Simulation summary

HSE06+D3 predicts that rhombohedral InGeTe3 (R-3) has a formation energy per atom of -0.24 eV per atom. r2SCAN gives CsCl-type HoZn a formation energy per atom of -0.40 eV per atom. r2SCAN gives tetragonal ZnH2 (I-42d) a formation energy per atom of 0.07 eV per atom. PBEsol predicts that Sc2B (R-3m) has a formation energy per atom of -0.04 eV per atom. HSE06 gives rhombohedral TlLu2GaS4 (R-3m) a formation energy per atom of -1.53 eV per atom. As measured, Rb3AsO4 (phase not stated) has a formation enthalpy of -1669 kJ/mol (single crystal, 298.15 K). r2SCAN+rVV10 predicts that Rb3AsO4 (Pnma) has a formation energy per atom of -1.91 eV per atom. r2SCAN gives Li2AuBi (Fm-3m) a formation energy per atom of -0.43 eV per atom. r2SCAN predicts that cubic NiRhZn2 (Fm-3m) has a formation energy per atom of -0.37 eV per atom. r2SCAN predicts that orthorhombic Ba2Al2GeSi (Pmm2) has a formation energy per atom of -0.52 eV per atom. HSE06 gives LaTaO4 (Cmc21) a formation energy per atom of -3.35 eV per atom. r2SCAN predicts that rhombohedral Sr2N (R-3m) has a formation energy per atom of -0.68 eV per atom. r2SCAN gives rhombohedral RbRhO2 (R-3m) a formation energy per atom of -1.19 eV per atom. PBEsol gives tetragonal Pd6Zn2SiP (P4mm) a formation energy per atom of -0.56 eV per atom. PBEsol predicts that tetragonal Na2Hg3PbBi4 (P4/mmm) has a formation energy per atom of -0.07 eV per atom. r2SCAN predicts that trigonal RaAcPtAu3 (P3m1) has a formation energy per atom of -0.86 eV per atom. r2SCAN predicts that orthorhombic Pb2MgF6 (Aea2) has a formation energy per atom of -2.99 eV per atom. r2SCAN+rVV10 predicts that La2CBr2 (P-3m1) has a formation energy per atom of -1.39 eV per atom. r2SCAN+D4 predicts that orthorhombic LaAsS (Pnma) has a formation energy per atom of -1.93 eV per atom. PBEsol gives orthorhombic YRuH3 (Cmcm) a formation energy per atom of -0.54 eV per atom. Experiment gives CuInTe2 (I-42d) a formation enthalpy of -107.1 kJ/mol. r2SCAN predicts that chalcopyrite CuInTe2 has a formation energy per atom of -0.37 eV per atom. r2SCAN gives cubic NiCuAu2 (Fm-3m) a formation energy per atom of 0.04 eV per atom. r2SCAN+rVV10 gives SrZnSb2 (P4/nmm) a formation energy per atom of -0.69 eV per atom. r2SCAN+rVV10 predicts that tetragonal Nd2SbTe3 (P4mm) has a formation energy per atom of -1.47 eV per atom. r2SCAN predicts that orthorhombic NaRhGeO4 (Pnma) has a formation energy per atom of -1.57 eV per atom.